## NaSc(CN2)2 (Pbcn)
r2SCAN shifted to the HSE06 gap results
direct absorption edge (α = 1 μm⁻¹): 4.54 eV
calculated energy difference ΔE (absorption onset minus band gap): 0.13 eV
direct absorption edge (α = 10 μm⁻¹): 4.73 eV
coefficient of direct absorption for 589 nm light: 0.00 per μm
ideal solar cell efficiency for a 0.5 μm thick absorber with direct absorption only: 0.0 %

## BiGaO3 (Pcca)
r2SCAN shifted to the HSE06 gap results
direct absorption edge (α = 1 μm⁻¹): 3.68 eV
calculated energy difference ΔE (absorption onset minus band gap): 0.58 eV
direct absorption edge (α = 10 μm⁻¹): 4.60 eV
coefficient of direct absorption for 589 nm light: 0.00 per μm
ideal solar cell efficiency for a 0.5 μm thick absorber with direct absorption only: 0.5 %

## C6H6BiCl4N3 (P-1)
r2SCAN+rVV10 shifted to the HSE06 gap results
direct absorption edge (α = 1 μm⁻¹): 4.00 eV
calculated energy difference ΔE (absorption onset minus band gap): 0.12 eV
direct absorption edge (α = 10 μm⁻¹): 4.20 eV
coefficient of direct absorption for 589 nm light: 0.00 per μm
ideal solar cell efficiency for a 0.5 μm thick absorber with direct absorption only: 0.0 %

## RaCu3O4 (Cmmm)
r2SCAN shifted to the HSE06 gap results
direct absorption edge (α = 1 μm⁻¹): 2.97 eV
calculated energy difference ΔE (absorption onset minus band gap): 0.19 eV
direct absorption edge (α = 10 μm⁻¹): 2.98 eV
coefficient of direct absorption for 589 nm light: 0.00 per μm
ideal solar cell efficiency for a 0.5 μm thick absorber with direct absorption only: 4.6 %

## Ba2P2O7 (P1)
r2SCAN shifted to the HSE06 gap results
direct absorption edge (α = 1 μm⁻¹): 7.40 eV
calculated energy difference ΔE (absorption onset minus band gap): 0.18 eV
direct absorption edge (α = 10 μm⁻¹): 7.72 eV
coefficient of direct absorption for 589 nm light: 0.00 per μm
ideal solar cell efficiency for a 0.5 μm thick absorber with direct absorption only: 0.0 %

## K2AlH4F (P4/mmm)
r2SCAN shifted to the HSE06 gap results
direct absorption edge (α = 1 μm⁻¹): 4.36 eV
calculated energy difference ΔE (absorption onset minus band gap): 1.27 eV
direct absorption edge (α = 10 μm⁻¹): 5.26 eV
coefficient of direct absorption for 589 nm light: 0.00 per μm
ideal solar cell efficiency for a 0.5 μm thick absorber with direct absorption only: 0.0 %

## C12H20CoN2O12 (P-1)
r2SCAN+U+rVV10 shifted to the HSE06 gap results
direct absorption edge (α = 1 μm⁻¹): 3.84 eV
calculated energy difference ΔE (absorption onset minus band gap): 0.54 eV
direct absorption edge (α = 10 μm⁻¹): 3.90 eV
coefficient of direct absorption for 589 nm light: 0.00 per μm
ideal solar cell efficiency for a 0.5 μm thick absorber with direct absorption only: 0.6 %

## C9H14ClN3O3 (P21)
r2SCAN+rVV10 shifted to the HSE06 gap results
direct absorption edge (α = 1 μm⁻¹): 4.55 eV
calculated energy difference ΔE (absorption onset minus band gap): 0.01 eV
direct absorption edge (α = 10 μm⁻¹): 4.55 eV
coefficient of direct absorption for 589 nm light: 0.00 per μm
ideal solar cell efficiency for a 0.5 μm thick absorber with direct absorption only: 0.0 %